DFT results

optB88-vdW//rev-vdW-DF2 predicts that chd adsorbed on Ru(0001) precovered with 11.8 F per nm² (1.02 nm² cell, chd: 1,3-cyclohexadiene) (remark: the same calculation in rev-vdW-DF2 missed its lab check on clean surfaces; includes a transfer of charge that depends on the cell, and is probably overstated) has an adsorption energy (negative if bound) of -1.37 eV.
r2SCAN gives the Ru-N pair (Ru on Mo's site and interstitial N) in molybdenum (Mo) [Im3̄m] (108-atom host supercell) a Ru-N distance (in the most stable configuration found) of 1.93 Å.
harmonic transition-state theory on rev-vdW-DF2 gives the reaction SiI₂OC(CH₃)(CHC(CH₃)(O))* → SiIOC(CH₃)(CHC(CH₃)(O))* + I* on Ni/Si-terminated NiSi(010) (axes b < a < c) (remark: this method missed its lab check on barriers; the barrier may be too low, as DFT didn't follow the whole path) a log10 of the forward rate constant in s⁻¹ (200 °C) of 10.2, a log10 of the forward rate constant in s⁻¹ (300 °C) of 10.6, a log10 of the forward rate constant in s⁻¹ (400 °C) of 10.9 and a log10 of the backward rate constant in s⁻¹ (300 °C, per site at unit coverages) of 4.1.
ωB97M-V/SMD//B3LYP-D4 predicts that the intermediate that forms as H₃PO₄ cleaves the Sn–O bond of an aqueous Sn(OH)₃-OSn(OH)₃ cluster representing SnO₂ (4 further explicit waters, etchant at 1 mol/L, a path on which the metal first binds the new group; at this point: with the bond whole and a new group other than water on the metal) has a Sn-O Wiberg bond order (bond to the leaving group) of 0.39, an intrinsic atomic orbital charge on the central Sn of 1.96 e and an intrinsic atomic orbital charge on the leaving O of -0.84 e.